DFT results

With r2SCAN, we obtain for Hg on Al's site in α-Al2O3 in R-3c (net spin 1 μB at charge 0 and 0 μB at charge -1) (remark: such values missed their lab check) a relaxation energy (charge 0, from the geometry of charge -1) of 0.91 eV, a Huang Rhys factor (charge 0, from the geometry of charge -1) of 30, an effective phonon energy (charge 0, along the 0/-1 configuration coordinate) of 20 meV, a relaxation energy (charge -1, from the geometry of charge 0) of 1.10 eV, a Huang Rhys factor (charge -1, from the geometry of charge 0) of 39 and an effective phonon energy (charge -1, along the 0/-1 configuration coordinate) of 20 meV.
Calculations on a Sb-on-Hf substitution in HfO<sub>4</sub>Zr in Pc (spin magnetic moments of 1 and 0 μB in charge states -2 and -3, respectively, metastable in charge state -2) with HSE06 (remark: one charge is never the lowest (negative U); the same atoms are lower as another defect; such values missed their lab check) yield a relaxation energy (charge -2, from the geometry of charge -3) of 0.98 eV, a Huang Rhys factor (charge -2, from the geometry of charge -3) of 44, an effective phonon energy (charge -2, along the -2/-3 configuration coordinate) of 17 meV, a relaxation energy (charge -3, from the geometry of charge -2) of 1.23 eV, a Huang Rhys factor (charge -3, from the geometry of charge -2) of 49 and an effective phonon energy (charge -3, along the -2/-3 configuration coordinate) of 21 meV.
With r2SCAN, we obtain for the complex formed by substitutional As and the Si self-interstitial in diamond cubic Si (total magnetic moment 0 μB for q = +1 and 1 μB for q = 0) (remark: it has rearranged away from the named sites; such values missed their lab check) a relaxation energy (charge +1, from the geometry of charge 0) of 0.24 eV and a relaxation energy (charge 0, from the geometry of charge +1) of 0.28 eV.